Simulation summary

Crystal & Case & Theory & Remark & Result \\
\hline
reaction SiH2Cl2* → SiH2Cl* + Cl* on Si-terminated PtSi(011) (axes b < a < c) precovered with 4.4 PF3 per nm² & periodic surface cell of 1.58 square nanometres & harmonic transition-state theory on rev-vdW-DF2 & this method missed its lab check on clean surfaces' barriers; the layer has a lower arrangement that the search missed; the surface itself rearranges; the layer rearranges into a higher form than its reference, and a lower one may exist; the search may have missed a lower arrangement of the layer & log10 of the rate constant of the forward reaction in s⁻¹ at 200 °C 4.1; log10 of the rate constant of the forward reaction in s⁻¹ at 300 °C 5.4; log10 of the rate constant of the forward reaction in s⁻¹ at 400 °C 6.3; log10(s$_r$) at 300 °C, with s$_r$ the reactive sticking coefficient without blocking by the layer -8.5 \\
the reaction Ir(acac)2* → Ir(CH3C(O)CHC(CH2)O)(acac)* + H* on Ir(100) & acac: acetylacetonate & harmonic transition-state theory on rev-vdW-DF2 & this method missed its lab check on barriers; the barrier may be far too high, as the path may not begin at the reactant's lowest pose & log10 of the rate constant of the forward reaction in s⁻¹ at 200 °C 2.3; log10 of the rate constant of the forward reaction in s⁻¹ at 300 °C 3.9; log10 of the rate constant of the forward reaction in s⁻¹ at 400 °C 5.0; log10 of the reverse rate constant in s⁻¹ at 300 °C, per site at unit coverages -2.2 \\
AlCl3* → AlCl2* + Cl* on Rh(100) & - & harmonic transition-state theory on RPBE//rev-vdW-DF2 & it probably has a faster way to split & log10 of the rate constant of the forward reaction in s⁻¹ at 200 °C 12.3; log10 of the rate constant of the forward reaction in s⁻¹ at 300 °C 12.4; log10 of the rate constant of the forward reaction in s⁻¹ at 400 °C 12.4; log10 of the reverse rate constant in s⁻¹ at 300 °C, per site at unit coverages 8.9; log10 of the probability of reaction per surface impingement from the gas at 300 °C 0.0 \\
reaction Ru(MeCp)2* + H* → Ru(MeCp)* + MeCpH* on Ru(0001) precovered with 10.1 H per nm² & 1.59 nm² cell, MeCpH: 1-methylcyclopentadiene & harmonic transition-state theory on optB88-vdW//rev-vdW-DF2 & the same calculation in rev-vdW-DF2 missed its lab check on clean surfaces' barriers; the search may have missed a lower arrangement of the layer; the path may rise further; only an estimate, as no saddle converged; may be too fast, as any rise to the separated fragments isn't counted & common logarithm of the rate constant of the forward reaction in s⁻¹ per site, at 200 °C and unit coverages 0.7; common logarithm of the rate constant of the forward reaction in s⁻¹ per site, at 300 °C and unit coverages 2.8; common logarithm of the rate constant of the forward reaction in s⁻¹ per site, at 400 °C and unit coverages 4.2 \\